First-principles data

formula; system; theory; remark; gas permeation barrier, taken as the maximum insertion energy along the easiest path through the glass with respect to the free gas [eV]; energy barrier for diffusion along the easiest path through the glass (highest point minus lowest-energy site) [eV]
HfAl2O5 in the amorphous state; one Kr atom, at one cell's bottleneck, in a ring of 1 Al, 4 Hf and 5 O atoms, centred 1.61 Å from the nearest atom of the undisturbed glass, closest contact Kr to Al 2.43 Å; PBE0-D3(BJ) on r2SCAN+rVV10 geometries; "not checked against measurements; a learned potential made the glass; bonds of the glass change; a lower path may be missing"; 7.54; 5.90